B2GP-PLYP-D3(BJ)//ωB97X-D3(BJ) run on gas-phase dissociative ionization e⁻ + Al(acac)3 → Al(acac)2 + acac⁺ (rearranged) + 2 e⁻, acac: acetylacetonato (remark: not checked against measurements) finished: thermodynamic threshold energy at 0 K = 13.03 eV